Computed values

RbNbOBr4 (space group C2, #5) was studied in r²SCAN+rVV10, where its volume equals 28 Å³ per atom.
Sr2Pd5In4 (space group Fmmm) was studied in r2SCAN meta-GGA, where its volume equals 23 Å³ per atom.
Within r2SCAN meta-GGA, Yb(BH4)2 (space group Fddd, #70) is found to have a volume of 9 Å³ per atom.
Sr8PtAu2 (space group C2/m, #12) was studied in r2SCAN meta-GGA, where its volume equals 42 Å³ per atom.
Within r2SCAN meta-GGA, Cu4Al (space group P2_1/m, #11) is found to have a volume of 12 Å³ per atom.
Within r2SCAN meta-GGA, Hf2PTe (space group P6_3/mmc, #194) is found to have a volume of 21 Å³ per atom.
Ba2PbPuS5 (space group Cmc2_1, #36) was studied in r²SCAN+rVV10, where its volume equals 28 Å³ per atom.
YZn3Sb3 (space group P6_3/mmc, #194) was studied in r²SCAN+rVV10, where its volume equals 26 Å³ per atom.
K2NaLuP2 (space group Ibam) was studied in r²SCAN+rVV10, where its volume equals 28 Å³ per atom.
CoRhTiSe4 (space group Cm, #8) was studied in r2SCAN meta-GGA, where its volume equals 19 Å³ per atom.
TiPt7Si2 (space group I4/mmm, #139) was studied in r2SCAN meta-GGA, where its volume equals 15 Å³ per atom.
Within r²SCAN+rVV10, CeGeI6 (space group C2/m, #12) is found to have a volume of 41 Å³ per atom.
Within r2SCAN meta-GGA, SrAgZn (space group P-6m2, #187) is found to have a volume of 26 Å³ per atom.
GdCrVO6 (space group Cc, #9) was studied in r²SCAN+U, where its volume equals 12 Å³ per atom.
CoV2O6·4H2O (space group C2/c, #15) was studied in r²SCAN+U, where its volume equals 10 Å³ per atom.
Within r2SCAN meta-GGA, YAGG (Y3Ga3Al2O12) is found to have a volume of 11 Å³ per atom.
TiPdZn (space group P-3m1, #164) was studied in r2SCAN meta-GGA, where its volume equals 15 Å³ per atom.
Within r2SCAN meta-GGA, Na5Mg2Tl4 (space group P2/m, #10) is found to have a volume of 28 Å³ per atom.
Y4SiPSe2 (space group P2/m, #10) was studied in r2SCAN meta-GGA, where its volume equals 24 Å³ per atom.
In11Sb3O24 (space group P1, #1) was studied in r2SCAN meta-GGA, where its volume equals 12 Å³ per atom.
MgGa2SnO6 (space group R3) was studied in r2SCAN meta-GGA, where its volume equals 10 Å³ per atom.
Within r2SCAN meta-GGA, Y2ZrCu4Si4 (space group Immm, #71) is found to have a volume of 16 Å³ per atom.
Within r²SCAN+rVV10, K3Gd(C2O4)3·3H2O (space group P-1) is found to have a volume of 12 Å³ per atom.
Hf3Cu4Si4 (space group Immm, #71) was studied in r2SCAN meta-GGA, where its volume equals 15 Å³ per atom.